1. AlHCl* → AlCl* + H* on Al/Rh-terminated RhAl(110): harmonic transition-state theory on optB88-vdW//rev-vdW-DF2 (remark: the same calculation in rev-vdW-DF2 missed its lab check on barriers) base-10 logarithm of the per-site reverse rate constant in s⁻¹ at 300 °C and unit coverages 12.0
2. OH(a) → H(a) + O(a) dissociation step on the Si-terminated TaSi2(10-12) facet: harmonic transition-state theory on rev-vdW-DF2 (remark: this method missed its lab check on barriers; the surface itself rearranges) base-10 logarithm of the per-site reverse rate constant in s⁻¹ at 300 °C and unit coverages 0.6
3. the reaction CH3N* → CH3* + N* on Si-terminated C54-TiSi2(111): harmonic transition-state theory on r2SCAN+rVV10//rev-vdW-DF2 (remark: the same calculation in rev-vdW-DF2 missed its lab check on barriers; a lower minimum than the products' lies just after the saddle) base-10 logarithm of the per-site reverse rate constant in s⁻¹ at 300 °C and unit coverages -4.9
4. the reaction RuH2(PF3)2* → RuH(PF3)2* + H* on Ru(0001): harmonic transition-state theory on r2SCAN+rVV10//rev-vdW-DF2 (remark: the same calculation in rev-vdW-DF2 missed its lab check on barriers; a bond is so stretched that an adsorbate may be little more than its pieces; a ligand is bound by another atom than usual) base-10 logarithm of the per-site reverse rate constant in s⁻¹ at 300 °C and unit coverages 10.7